Calculated properties

Ca2NI (P63/mmc), +3% biaxial strain in the (10-10) plane, other dimensions held; PBEsol (remark: without LO-TO splitting); ω_max(Γ): 443 cm-1
Rh-Co-Ni compound Rh₂Co₃Ni (#12), uniaxially strained by +2% along [001], zero transverse strain; SevenNet-l3i5 (machine-learned potential) (remark: without LO-TO splitting); ω_max(Γ): 299 cm-1
PbSn4Te5 (R-3m); r2SCAN (remark: without LO-TO splitting); ω_max(Γ): 132 cm-1
titanium tungsten molybdenum carbide TiW₂Mo₂C₅ (#156); PBEsol (remark: without LO-TO splitting); ω_max(Γ): 729 cm-1
MgPb2Se3 (P-3m1), +1.2% biaxial strain in the (0001) plane; PBEsol (remark: without LO-TO splitting); ω_max(Γ): 220 cm-1
As₂H₂O₆Ti (#147); HSE06+D3(BJ) (remark: without LO-TO splitting); ω_max(Γ): 2345 cm-1
hexagonal Si₂V; PBEsol (remark: without LO-TO splitting); ω_max(Γ): 427 cm-1
potassium scandium hydride K₂ScH₅ (#123), using the K₂AlH₅ cell parameters; PBEsol (remark: without LO-TO splitting); ω_max(Γ): 2116 cm-1
BaMgBiF (P4/nmm), -1% biaxial strain in the (001) plane; r²SCAN+D3(BJ) (remark: without LO-TO splitting); ω_max(Γ): 279 cm-1
BeSTe₂Zn₂ (#186); r2SCAN (remark: without LO-TO splitting); ω_max(Γ): 579 cm-1
NOZr₃ (#155); SevenNet-0 (machine-learned potential) (remark: without LO-TO splitting); ω_max(Γ): 459 cm-1
Ti-Mo-Zn compound Ti₂MoZn (#225); PBEsol (remark: without LO-TO splitting); ω_max(Γ): 246 cm-1
Ge₂Nb₃SiTi₃ (#189); PET-OMat-S (machine-learned potential) (remark: without LO-TO splitting); ω_max(Γ): 462 cm-1
PtRh2Zn (Cmmm); r2SCAN (remark: without LO-TO splitting); ω_max(Γ): 241 cm-1
Ba3TiSe5 (I4/mcm), on the lattice of Ba3SiSe5; r2SCAN (remark: without LO-TO splitting); ω_max(Γ): 378 cm-1
Ta-Pt compound TaPt₂ (#63), +0.75% strain applied along the [100] axis; MACE-MPA-0 (machine-learned potential) (remark: without LO-TO splitting); ω_max(Γ): 166 cm-1